Computed values

When I(S) (site 2 of 2) in a sheet of MoW3S4Te4 (1 in 12) is calculated with DFT-HSE06 (remark: doubtful), the electron affinity χ is 3.91 eV.

We ran DFT-HSE06 on Rh(Ga)[0] in trigonal Ga3PdRh2Sc3 in No. 157 (27-atom cell, from the pure elements) (remark: doubtful: it includes the strain energy of another functional's geometry) and found that its formation enthalpy is 0.32 eV.

We ran HISS on a (110) slab of orthorhombic AgAu4Pt in No. 36 (8.4 Å film) and found that its calculated band gap is 0.00 eV.

We ran DFT-r2SCAN on a (100) slab of tetragonal ScGeSe in No. 129 (11.0 Å film) and found that its average nearest-neighbor distance ⟨dNN⟩ is 2.613 Å, its z_max − z_min of the slab's atomic positions is 9.938 Å and its closest atom–atom distance is 2.506 Å.

We ran MS-B86bl on monoclinic Zr8CN2 in No. 12 and found that its mean density of states in a window of roughly ±0.4 eV centred on EF is 0.651 states/eV per atom.

When orthorhombic AlCoTi in No. 63 is calculated with DFT-PBEsol, the atomic volume is 13.3 A^3/atom.

In experiments on V (bcc, Im-3m), the mean surface energy is 2.5 J/m². We ran r2SCAN-L on a (111) slab of cubic V in No. 229 (7.7 Å film) (remark: doubtful: it includes the strain energy of another functional's geometry) and found that its surface energy σ is 2.83 J/m2.

When v(Hf)[0] (site 4 of 4) in monoclinic Hf4CN3 in No. 12 (48-atom cell, from the pure elements) is calculated with vdW-DF3-opt1 (remark: doubtful: it includes the strain energy of another functional's geometry), the formation enthalpy is 5.54 eV.

We ran DFT-HSE06 on monoclinic KICl2 in No. 15 and found that its calculated widest gap in the density of states around EF is 3.412 eV and its calculated ε(lowest unoccupied) − ε(highest occupied) is 3.412 eV.

When H(i)[0] in K2PtCl6-type ZrRb2Cl6 (36-atom cell, from the pure elements) is calculated with r2SCAN+D3(BJ), the formation enthalpy is 2.50 eV.

As measured, undoped InS (orthorhombic, Pnnm) has a band gap of 1.9 eV. When Te(In) in orthorhombic InS in No. 58 (1 in 16) is calculated with optB88-vdW, the calculated widest gap in the density of states around EF is 0.844 eV and the calculated ε(lowest unoccupied) − ε(highest occupied) is 0.000 eV.

When a (001) slab of anti-PbCl2-type Rb2Te (10.9 Å film) is calculated with DFT-HSE06, the surface energy σ is 0.18 J/m2.

When tetragonal GaSrN in No. 129 is calculated with mBEEF, the mean density of states in a window of roughly ±0.2 eV centred on EF is 0.169 states/eV per atom.

When a (001) slab of monoclinic In3AgAu6 in No. 11 (10.1 Å film) is calculated with DFT-r2SCAN, the average nearest-neighbor distance ⟨dNN⟩ is 2.815 Å, the z_max − z_min of the slab's atomic positions is 8.667 Å and the closest atom–atom distance is 2.757 Å.

We ran DFT-PBEsol on Pb(Ta) (site 3 of 3) in tetragonal W3Ta5 in No. 123 (1 in 20) and found that its mean density of states in a window of roughly ±0.4 eV centred on EF is 0.841 states/eV per atom.

When H substituting for N in Al6C3N2 in R-3m (1 in 8) is calculated with DFT-HSE06, the substitution energy E_sub is 4.17 eV.

We ran rSCAN on a sheet of alpha-MgCl2 in R-3m (4 layers) and found that its electron affinity χ is 1.97 eV.

When MgS in P63mc is calculated with HSE06@PBE, the calculated widest gap in the density of states around EF is 4.488 eV and the calculated ε(lowest unoccupied) − ε(highest occupied) is 4.488 eV.

We ran r2SCAN+D3(BJ) on a nanosheet of monoclinic Pt2HfSe3Te3 in No. 8 (2 layers) and found that its electron affinity χ is 4.59 eV.

We ran HSE03+SOC on Te substituting for S in LiCNS in Pnma (1 in 16) and found that its calculated widest gap in the density of states around EF is 3.982 eV and its calculated ε(lowest unoccupied) − ε(highest occupied) is 3.982 eV.

We ran MACE-MPA-0 (machine-learned potential) on tetragonal SnHg2Rb2I4 in No. 139 (remark: without LO-TO splitting) and found that its ω_max(Γ) is 98 cm^-1.

We ran rev-vdW-DF2 on InCu3Au4Sn4 in C2/m and found that its mean density of states in a window of roughly ±0.4 eV centred on EF is 0.341 states/eV per atom.

When a (010) slab of orthorhombic Zn5NiSc6 in No. 65 (20.8 Å film) is calculated with DFT-PBEsol, the vacuum work function is 3.86 eV.

We ran r2SCAN+rVV10 on Mn(B) in wurtzite BP (1 in 36) and found that its calculated ε(lowest unoccupied) − ε(highest occupied) is 0.000 eV.

We ran DFT-PBEsol on the (11-20) surface of CsYMnBr6 in P312 (10.5 Å film) and found that its max. atomic spin moment ms is 4.454 μB.

When rhombohedral PbAl2Br6 in No. 146 is calculated with rev-vdW-DF2, the electron effective mass is 1.67 m₀.

When a (001) slab of tetragonal Hf5CN4 in No. 139 (11.3 Å film) is calculated with LDA (VWN) (remark: doubtful: it includes the strain energy of another functional's geometry), the surface energy σ is 1.97 J/m2.

We ran r2SCAN-L on a neutral Ga vacancy (site 3 of 3) in HfRh4Ga3 in P4/mmm (32-atom cell) and found that its mean density of states in a window of roughly ±0.4 eV centred on EF is 0.295 states/eV per atom.

When Cl(O) in cubic Al2Zr3O in No. 213 (1 in 4) is calculated with r2SCAN+D3(BJ)-ATM, the substitution energy E_sub is 4.06 eV.

When a neutral As vacancy (5-fold site) in La2Ir4InAs3 in P-4m2 (30-atom cell) is calculated with optPBE-vdW, the mean density of states in a window of roughly ±0.4 eV centred on EF is 0.461 states/eV per atom.

We ran DFT-HSE06 on a (010) slab of orthorhombic ZnHg2S3 in No. 36 (7.0 Å film) and found that its average nearest-neighbor distance ⟨dNN⟩ is 2.360 Å, its z_max − z_min of the slab's atomic positions is 5.431 Å and its closest atom–atom distance is 2.251 Å.

When v(Al)[0] (site 2 of 3) in triclinic Al3GaInP5 in No. 1 (40-atom cell) is calculated with DFT-r2SCAN, the avg. 1NN radial relaxation around the defect (+ outward, − inward) is 0.022 Å and the largest atomic shift in the host crystal is 0.125 Å.